First-principles data

r2SCAN meta-GGA run on YHf₂Zr (space group Pmm2, orthorhombic) (remark: without LO-TO splitting) finished: top zone-centre optical mode = 174 1/cm